{"formula": "Hg4ZnSe5", "sg": "R3m", "case": "-0.5% biaxial strain in the (0001) plane", "xc": "DFT-PBEsol", "strain energy E_s [meV per atom]": 0.401, "average in-plane normal stress (+ tensile, − compressive) [GPa]": -0.422}
{"formula": "dilithium metasilicate", "sg": "Cmc21", "case": "-2.4% biaxial strain in the (001) plane", "xc": "rigid-ion Morse (force field)", "strain energy E_s [meV per atom]": 6.417, "average in-plane normal stress (+ tensile, − compressive) [GPa]": -4.494}
{"formula": "HgZnS2", "sg": "P3m1", "case": "-1% biaxial strain in the (10-10) plane", "xc": "DFT-PBEsol", "strain energy E_s [meV per atom]": 1.563, "average in-plane normal stress (+ tensile, − compressive) [GPa]": -1.037}
{"formula": "ordered Ta0.5Nb0.5WC2", "sg": "P2/m", "case": "+0.5% biaxial strain in the (100) plane", "xc": "PET-OMat-S (machine-learned potential)", "strain energy E_s [meV per atom]": 0.879, "average in-plane normal stress (+ tensile, − compressive) [GPa]": 2.557}
{"formula": "ordered SnSe0.5Te0.5", "sg": "R-3m", "case": "+4.5% uniaxial strain along [1-100]", "xc": "DFT (LDA)", "strain energy E_s [meV per atom]": 10.79, "uniaxial stress σ (positive in tension) [GPa]": 2.692}
{"formula": "Ge2Bi2Te5", "sg": "Cm", "case": "+2.25% uniaxial strain along [100]", "xc": "DFT-PBEsol", "strain energy E_s [meV per atom]": 2.502, "uniaxial stress σ (positive in tension) [GPa]": 1.191}
{"formula": "GeSiO4", "sg": "C2221", "case": "-0.5% biaxial strain in the (010) plane", "xc": "DFT (LDA)", "strain energy E_s [meV per atom]": 0.103, "average in-plane normal stress (+ tensile, − compressive) [GPa]": -0.245}
{"formula": "B2NP", "sg": "R3m", "case": "+1.5% biaxial strain in the (0001) plane", "xc": "GFN1-xTB (tight binding)", "strain energy E_s [meV per atom]": 5.677, "average in-plane normal stress (+ tensile, − compressive) [GPa]": 6.669}
{"formula": "cubic trivanadium silicide", "case": "+1.5% biaxial strain in the (001) plane, other dimensions held", "xc": "DFT (r2SCAN)", "strain energy E_s [meV per atom]": 7.076, "average in-plane normal stress (+ tensile, − compressive) [GPa]": 6.049}
{"formula": "intermetallic IrCo2Cu2Al10", "sg": "P4mm", "case": "+2% biaxial strain in the (001) plane", "xc": "PET-OMAD-S (machine-learned potential)", "strain energy E_s [meV per atom]": 7.344, "average in-plane normal stress (+ tensile, − compressive) [GPa]": 3.742}
{"formula": "tetragonal rutile tin(IV) oxide", "case": "+3% biaxial strain in the (001) plane, other dimensions held", "xc": "PBE+D3", "strain energy E_s [meV per atom]": 21.12, "average in-plane normal stress (+ tensile, − compressive) [GPa]": 8.068}
{"formula": "Zr6MnTe2 (zirconium manganese telluride)", "sg": "P-62m", "case": "-1.5% biaxial strain in the (10-10) plane", "xc": "PET-OMat-S (machine-learned potential)", "strain energy E_s [meV per atom]": 4.837, "average in-plane normal stress (+ tensile, − compressive) [GPa]": -2.441}
{"formula": "Pb3Ti2SnO9 (lead titanium tin oxide)", "sg": "Cm", "case": "-3% uniaxial strain along [001], other dimensions held", "xc": "BLYP", "strain energy E_s [meV per atom]": 5.737, "uniaxial stress σ (positive in tension) [GPa]": -4.087}
{"formula": "Zr3Ti4N7 (zirconium titanium nitride)", "sg": "Immm", "case": "-1% biaxial strain in the (100) plane", "xc": "PET-OMat-S (machine-learned potential)", "strain energy E_s [meV per atom]": 3.283, "average in-plane normal stress (+ tensile, − compressive) [GPa]": -4.963}
{"formula": "Ge2SiC", "sg": "Cm", "case": "+1.5% uniaxial strain along [001]", "xc": "PET-MAD-S 1.6 (machine-learned potential)", "strain energy E_s [meV per atom]": 2.232, "uniaxial stress σ (positive in tension) [GPa]": 2.901}
{"formula": "Sr3HfTi2O9 (strontium hafnium titanium oxide)", "sg": "P4/mmm", "case": "+1% biaxial strain in the (100) plane", "xc": "SevenNet-0 (machine-learned potential)", "strain energy E_s [meV per atom]": 2.732, "average in-plane normal stress (+ tensile, − compressive) [GPa]": 3.316}
{"formula": "ZrPbS", "sg": "P4/nmm", "case": "-4.5% biaxial strain in the (001) plane, other dimensions held", "xc": "r²SCAN+rVV10", "remark": "doubtful: it includes the strain energy of another functional's geometry", "strain energy E_s [meV per atom]": 102.8}
{"formula": "BaSrTi2O6", "sg": "Pm", "case": "+3% uniaxial strain along [100]", "xc": "rigid-ion Morse (force field)", "remark": "doubtful", "strain energy E_s [meV per atom]": 4.683, "uniaxial stress σ (positive in tension) [GPa]": 3.890}
{"formula": "hafnium(IV) silicate", "sg": "F-43m", "case": "-2.4% uniaxial strain along [111]", "xc": "PET-OMat-S (machine-learned potential)", "strain energy E_s [meV per atom]": 3.202, "uniaxial stress σ (positive in tension) [GPa]": -1.817}
{"formula": "ordered Mg0.5Zn0.5Al2O4", "sg": "F-43m", "case": "+1.2% biaxial strain in the (001) plane", "xc": "rigid-ion Morse (force field)", "strain energy E_s [meV per atom]": 1.750, "average in-plane normal stress (+ tensile, − compressive) [GPa]": 2.462}
{"formula": "WMoS2Se2", "sg": "P-6m2", "case": "-3% biaxial strain in the (0001) plane", "xc": "DFT (LDA)", "strain energy E_s [meV per atom]": 30.64, "average in-plane normal stress (+ tensile, − compressive) [GPa]": -9.221}
{"formula": "ordered ZnS0.5Se0.5", "sg": "R3m", "case": "+1.6% uniaxial strain along [0001], other dimensions held", "xc": "DFT-PBE", "strain energy E_s [meV per atom]": 1.796, "uniaxial stress σ (positive in tension) [GPa]": 1.573}
{"formula": "ThGeSe", "sg": "I4/mmm", "case": "+1.2% uniaxial strain along [100]", "xc": "PET-OMat-S (machine-learned potential)", "strain energy E_s [meV per atom]": 1.469, "uniaxial stress σ (positive in tension) [GPa]": 1.608}
{"formula": "ordered Al3Si0.5Ge0.5", "sg": "P-6m2", "case": "+1.5% uniaxial strain along [1-100]", "xc": "DFT-PBE", "remark": "doubtful", "strain energy E_s [meV per atom]": 1.180}